{"compound": "(0001) surface of β-Si3N4 covered with NH2 (6.0 nm⁻²) and NH (6.0 nm⁻²)", "system": "reaction N-SiF3* + NH3 → N-SiF2(NH2)* + HF (co-reactant's ligand exchange; following N-H* + SiF4 → N-SiF3* + HF; the grafted Si is bonded to one NH of the surface), lateral cell size 1.50 nm²", "method": "transition-state theory on rev-vdW-DF2//r2SCAN+rVV10", "remark": "r2SCAN+rVV10 missed its lab check on barriers; the products lie above the transition state", "decadic logarithm of the unimolecular rate constant (s⁻¹) for reaction of the adsorbed complex at 300 °C": 7.3, "decadic logarithm of the unimolecular rate constant (s⁻¹) for reaction of the adsorbed complex at 400 °C": 8.1}
{"compound": "(10-10) face of α-quartz SiO2 carrying 7.6 vicinal silanol groups per nm²", "system": "etch step (*O)2SiF2 + HF(g) + NH3(g) → (*O)SiF3 + *OH + NH3(g) (HF breaking the Si-O back bond, with NH3 as the proton's relay; once the site has reacted with 1 HF), 1.31 nm² slab model", "method": "transition-state theory on rev-vdW-DF2//r2SCAN+rVV10", "remark": "r2SCAN+rVV10 missed its lab check on barriers; a lower path may exist; a proton is already shared or passed in the adsorbed state; the products lie above the transition state", "decadic logarithm of the barrier-crossing rate constant in s⁻¹ from the adsorbed state at 25 °C": -4.5, "decadic logarithm of the barrier-crossing rate constant in s⁻¹ from the adsorbed state at 250 °C": 3.1, "decadic logarithm of the barrier-crossing rate constant in s⁻¹ from the adsorbed state at 600 °C": 7.2}